Simulation summary

[AM05] CsCl-type TiCo, bismuth dopant on a cobalt site, substitution level 1/16 (remark: doubtful: it includes the strain energy of another functional's geometry): substitutional energy = 2.39 eV
[r2SCAN] Cr-Co compound CrCo₅ [Pm, no. 6] (remark: doubtful): a-axis lattice constant = 2.504 Å, lattice parameter b = 4.000 Å, length of lattice vector c = 6.624 Å, ρ = 8.837 g/cc, average nearest-neighbor distance = 2.459 Å, avg. distance from Cr to its 12 NNs = 2.499 Å